Computed values

Crystal; Symmetry; Functional; Plasma frequency [eV]; Fermi velocity v_F (rms) [×10⁵ m/s]; Figure of merit ρ_0λ [×10⁻¹⁶ Ω m²]; Minimum unscreened plasma frequency [eV]; Maximum plasma frequency [eV]; Product of resistivity and electron mean free path along the most favourable axis [×10⁻¹⁶ Ω m²]
PuRe2SiC; Cmcm; r2SCAN meta-GGA; 2.37; 2.32; 23.0; 1.61; 3.10; 14.4
Sc3RhGaAl2Sn2; Amm2; r2SCAN meta-GGA; 2.91; 4.56; 27.4; 2.86; 2.95; 24.3
VTi3C2Sb2; P3m1, #156; r2SCAN meta-GGA; 4.25; 4.89; 13.8; 2.77; 4.82; 10.7
Hf5Sc5Si6; Amm2, #38; r2SCAN meta-GGA; 2.60; 2.63; 20.5; 2.19; 3.04; 15.8